Calculated properties

Q: What does AM05 give for Ti<sub>3</sub>Pt<sub>2</sub>PdZn<sub>2</sub>Al (space group #38)?
A: The electronic density of states near the Fermi level (within about 0.2 eV) is 0.629 states/eV per atom.